| formula | space group | case | method | remark | result |
|---|---|---|---|---|---|
| quartz (silica) | #154 | germanium–oxygen complex (Ge_Si–O_i), charge -1, spin 1/2, about C1 symmetry, nucleus: O with 2 Si at 1.59 to 1.62 Å, 4.49 Å from the atom with the most spin | DD-PBE0 on HSE06 geometries | - | ¹⁷O isotropic hyperfine coupling constant -7.58 MHz; A_dip(¹⁷O) (A∥ = A_iso + 2A_dip) -1.95 MHz; ¹⁷O quadrupole coupling constant -6.03 MHz; net unpaired spin inside the atomic Voronoi polyhedron 0.010 electrons |
| corundum (alumina) | - | carbon–vacancy complex (CO–VO), charge +1, spin 1/2, about C1 symmetry, nucleus: O with 4 Al at 1.86 to 1.98 Å, 2.79 Å from the atom with the most spin | PBEsol on HSE06 geometries | - | ¹⁷O isotropic hyperfine coupling constant -20.9 MHz; A_dip(¹⁷O) (A∥ = A_iso + 2A_dip) -5.64 MHz; ¹⁷O quadrupole coupling constant 2.16 MHz; net unpaired spin inside the atomic Voronoi polyhedron 0.039 electrons |
| monoclinic hafnium oxide | #14 | carbon-for-oxygen substitution (CO), charge +3, spin 1/2, on the O site with 3 Hf at a mean 2.08 Å, about C1 symmetry, nucleus: O with 4 Hf at 2.12 to 2.28 Å, 2.52 Å from the atom with the most spin | DD-PBE0 on HSE06 geometries | - | ¹⁷O isotropic hyperfine coupling constant -12.9 MHz; A_dip(¹⁷O) (A∥ = A_iso + 2A_dip) -3.37 MHz; ¹⁷O quadrupole coupling constant -1.06 MHz; net unpaired spin inside the atomic Voronoi polyhedron 0.025 electrons |
| IGZO | #10 | manganese-for-gallium substitution (MnGa), Ga and Zn ordered in rows, charge +2, spin 1, about Cs symmetry, nucleus: O with 1 Mn at 1.73 Å, 1 Ga at 2.04 Å and 1 Zn at 2.14 Å, 1.73 Å from the atom with the most spin, mean of 2 alike | r²SCAN on HSE06 geometries | in a test radical the isotropic part was over 25% off the all-electron value | ¹⁷O isotropic hyperfine coupling constant -6.07 MHz; A_dip(¹⁷O) (A∥ = A_iso + 2A_dip) -9.65 MHz |
| zincite (zinc oxide) | - | vanadium-for-zinc substitution, charge +2, spin 1/2, about Cs symmetry, nucleus: O with 1 V at 1.80 Å and 3 Zn at 2.10 to 2.17 Å, 1.8 Å from the atom with the most spin | r²SCAN on HSE06 geometries | in a test radical the isotropic part was over 25% off the all-electron value | ¹⁷O isotropic hyperfine coupling constant 1.74 MHz; A_dip(¹⁷O) (A∥ = A_iso + 2A_dip) -5.09 MHz |
| bixbyite In2O3 | Ia-3 | Na on In's site, charge -1, spin 1/2, on the In site with 6 O at a mean 2.18 Å, about C1 symmetry, nucleus: O with 3 In at 2.16 to 2.40 Å and 1 Na at 2.48 Å, with the most spin | r²SCAN on HSE06 geometries | this charge is never the stable one; in a test radical the isotropic part was over 25% off the all-electron value | ¹⁷O isotropic hyperfine coupling constant -81.4 MHz; A_dip(¹⁷O) (A∥ = A_iso + 2A_dip) -107 MHz |
| B1 magnesium oxide | - | vacancy–hydrogen complex (V_Mg–H_i), charge +1, spin 1, about Cs symmetry, nucleus: O with 5 Mg at 2.12 to 2.23 Å, 2.96 Å from the atom with the most spin | PBEsol on HSE06 geometries | HSE06, which gave the structure, may spread the hole too far | ¹⁷O isotropic hyperfine coupling constant -9.67 MHz; A_dip(¹⁷O) (A∥ = A_iso + 2A_dip) -28.9 MHz; ¹⁷O quadrupole coupling constant -6.73 MHz; net unpaired spin inside the atomic Voronoi polyhedron 0.434 electrons |